| compound | symmetry | system | measured | method | remark | result |
|---|---|---|---|---|---|---|
| Ba2RhAuN | P4/mmm | - | - | PET-OMat-S (machine-learned potential) | - | C44 16.09 GPa; Voigt-Reuss-Hill Poisson ratio ν_VRH 0.298; longitudinal sound velocity vl (polycrystalline) 3.536 km s⁻¹; transverse elastic wave velocity in the polycrystal 1.896 km s⁻¹; θD from the mean sound velocity 213.5 K |
| (1 0 0)-oriented Co2Ni3Al2 surface | C2/m | 3.7 Å film | - | AM05 | doubtful: it includes the strain energy of another functional's geometry | surface energy 2.8 J m-2 |
| calcium ruthenium trioxide (CaRuO3) | R-3c | - | CaRuO3 (Pnma): band gap 0 eV (a metal, no gap) | HSE | - | calculated energy band gap 0.0 eV |
| Ti3Co2Al3 | P-62m | neutral titanium-on-cobalt antisite defect (TiCo), 24-atom cell | - | LDA | - | average DOS within approximately ±0.4 eV of the Fermi level 0.807 states/eV per atom |
| Sc2IrPtIn4 | Amm2 | - | - | vdW-DF-cx | - | average DOS within approximately ±0.4 eV of the Fermi level 0.462 states/eV per atom |
| Nb4SnC2P | P-6m2 | - | - | GGA-PBEsol | - | lowest optical-branch frequency at the BZ center (negative for an imaginary mode) 86.62 cm^-1 |
| (0001)-oriented Ta5Mo2 surface | R-3m | 6.5 Å film | - | r²SCAN+SOC | - | surface energy 3.6 J m-2 |
| HfAuN | - | slab cut parallel to the (010) plane, about 10 Å thick (on the ordered crystal's own axes), with Hg for the outermost Au | - | HSE | - | calculated energy band gap 0.0 eV |